DFT results

formula  case  theory  remark  parent-crystal ΔE vs. bulk monoclinic (P21/c) [meV per cation]
freestanding (011)-oriented HfO₂ thin film 12 cation layers thick, cut from the ferroelectric orthorhombic Pca2_1 phase  c as the polar axis, unpassivated  LDA on r2SCAN+rVV10 geometries  not checked against measurements  48.6
freestanding (001)-oriented Hf₀.₅Zr₀.₅O₂ thin film 6 cation layers thick, cut from the ferroelectric orthorhombic Pca2_1 phase  polar along c, alternating Hf/Zr cation planes, 26 Å² surface cell with 2 NH₃ added per face, faces named after the polarization direction as cut  LDA on r2SCAN+rVV10 geometries  not checked against measurements  43.9
a free-standing (110) film of 2 cation layers cut from tetragonal (P42/nmc) ZrO2  indexed on a 3.6 × 3.6 × 5.2 Å cell, with 2 × (O replaced by 2 F) on each face per 26 Å² cell  LDA on r2SCAN+rVV10 geometries  not checked against measurements  54.7